DFT results

Task: estimate the transition-state theory on rev-vdW-DF2//r²SCAN+rVV10 result for the reaction SiCl2(g) + H* → SiHCl2* (insertion in a surface bond) at a surface Ge atom next to Si on H-covered Si(001)-2×1 (2.36 nm² cell) (remark: not checked against measurements).
Answer: log rate (base 10, s⁻¹ per free site) with the gas at 1 Torr as the initial state, at 400 °C 0.3, log rate (base 10, s⁻¹ per free site) with the gas at 1 Torr as the initial state, at 600 °C 0.6, log rate (base 10, s⁻¹ per free site) with the gas at 1 Torr as the initial state, at 800 °C 0.9, log rate (base 10, s⁻¹ per free site) with the gas at 1 Torr as the initial state, at 1000 °C 1.1, lg(k/s⁻¹), adsorbed state → TS, at 400 °C 7.7 and lg(k/s⁻¹), adsorbed state → TS, at 600 °C 8.9

Q: What does r²SCAN+rVV10//rev-vdW-DF2 give for the loss of one H atom from adsorbed CH3CH2CH2CH2 to the Rh(111) surface, leaving CH3CH2CHCH2* and H* (remark: the same calculation in rev-vdW-DF2 missed its lab check; the slab's lower magnetic state isn't used)?
A: The energy barrier for the surface reaction from the adsorbed initial state is 0.26 eV.

Q: What does transition-state theory on r²SCAN+rVV10 give for one CO2 molecule in amorphous SiOCN with 11% H (modelled as Si40O40N18C10H14) (at one cell's bottleneck, in a ring of 8 Si, 2 C, 1 N and 5 O atoms, centred 1.86 Å from the nearest atom of the undisturbed glass, closest contact C to H 2.35 Å) (remark: not checked against measurements; the glass is a bond-switching model; for the intact gas, which may also react with the glass; uncertain by an order of magnitude or more; a real film may be far more permeable)?
A: The base-10 logarithm of the gas permeability of that cell in mol/(m·s·Pa) at 200 °C in the dilute limit is -27.4 and the base-10 logarithm of the gas permeability of that cell in mol/(m·s·Pa) at 400 °C in the dilute limit is -23.9.

Task: estimate the CCSD(T)//ωB97X-D3(BJ) result for dissociative electron ionisation of an isolated AsS molecule (products: As, S⁺, 2 e⁻) (remark: not checked against measurements).
Answer: thermochemical threshold at 0 K 14.07 eV

Q: What does r2SCAN give for an O atom (bonded to 3 Ga; 3.59 Å from the defect) at interstitial H (charge -1; as H on metal; nearest metals Ga at 1.6 Å, In at 2.5 Å, Ga at 3.0 Å, Ga at 3.2 Å and Ga at 3.5 Å) in In-Ga-O in the amorphous phase (In:Ga at. ratio 1:5) (remark: not checked against measurements; a learned potential made the glass; usually not the lowest form at this charge; without the cell's charged background, about 0.2 eV higher per unit of positive charge; with the core hole its sign may differ)?
A: The O 1s XPS binding energy shift (initial-state approximation) referenced to the mean of all O sites in the defect-free film is -0.35 eV and the O 1s binding energy shift in the initial-state approximation, relative to the same atom without the defect is -0.09 eV.

Q: What does PBE0-D3(BJ) give for gaseous P(nPr)Cl2?
A: The interatomic distance between the central phosphorus atom and the carbon atom of the ligand is 1.833 angstrom, the interatomic distance between the central phosphorus atom and the chlorine atom of the ligand is 2.061 angstrom, the IAO charge on the central P is 0.67 e and the net Bader charge on the P center is 1.58 e.

Task: estimate the LAK ΔSCF on r²SCAN geometries result for an O atom (bonded to 2 Hf at 2.00 to 2.06 Å and 1 W at 2.01 Å; 1.9 Å into the monoclinic HfO2(010) from the electrode's outer plane) in a stack of W(110)/m-HfO2(010)/W(110) MIM structure with 5.6 added oxygen atoms per nm² (remark: atoms' shifts narrowly missed their lab check; one small model of the interface; the shift's zero is unsure by a few tenths of an eV).
Answer: O 1s binding energy shift relative to the average in monoclinic HfO2(010) at 3 to 5.5 Å from the metal -0.73 eV

Q: What does RPBE give for Zn at the Σ13 (320)[001] symmetric tilt grain boundary in fcc Cu (one solute atom per 0.69 nm²) (remark: the same calculation in r2SCAN missed its lab check)?
A: The E_seg at the most favorable segregation site, relative to a substitutional site in bulk Cu (negative if bound) is -0.16 eV.

Q: What does binary-encounter-Bethe (BEB) theory on Hartree-Fock orbitals with an ωB97M-V threshold give for gaseous AlCl2(OSiH3) (name: dichloro(siloxo)aluminium) (remark: not checked against measurements)?
A: The total EI cross section (12 eV) is 0.0588 Å², the total EI cross section (15 eV) is 1.23 Å², the total EI cross section (20 eV) is 4.50 Å², the total EI cross section (30 eV) is 9.08 Å², the total EI cross section (50 eV) is 12.7 Å² and the total EI cross section (70 eV) is 13.4 Å².

Task: estimate the HSE06 result for H at an interstitial site neighboring substitutional Mg on the Ga site in β-gallium sesquioxide (No. 12) (charge +1, spin 1/2, on the Ga site with 6 O at a mean 2.00 Å, about C1 symmetry, nucleus: Mg with 6 O at 1.97 to 2.18 Å, part of the defect, 2.13 Å from the atom with the most spin) (remark: the isotropic part lacks core polarization).
Answer: isotropic part of the ²⁵Mg hyperfine tensor 2.19 MHz and magnesium-25 anisotropic HFCC b defined by A∥ = a_iso + 2b -0.29 MHz

Q: What does PBEsol + Landauer transport give for the CsCl-type NiAl(110) / C11b MoSi2(110) junction (listed from the bottom up, matched at 8:5 surface cells, strained by up to 1.7%, each crystal's close-packed rows turned from the last one's by 24°) (remark: the same calculation in r2SCAN missed its lab check on sharp joins of pure metals; an idealized interface; sensitive to the cell, as the crystal has few channels)?
A: The resistance–area product (RA) is 9.91 fΩ m², the average electron reflection probability R from the lower NiAl side is 93.4 %, the averaged electron reflection probability from the overlying MoSi2 side is 43.6 % and the G/A (Landauer) is 0.06916 ×10¹⁵ S/m².

Task: estimate the rev-vdW-DF2 result for the band of the rock of CH3 bonded to Si (mixed with the bend of OH bonded to two Hf; antisymmetric Si-C stretch of CH3 bonded to Si; the 2nd highest in wavenumber of 3 such; 2 modes per cell) at the reacting site after the step O-H* + SiMe3Cl → O-SiMe3* + HCl on hydroxylated monoclinic HfO2(-111), with 2.3 terminal OH and 2.3 bridging OH per nm² (1.3 nm² cell) (remark: such values missed their lab check in r2SCAN+rVV10; the product may have lower forms).
Answer: harmonic vibrational frequency (intensity-weighted average) 762 1/cm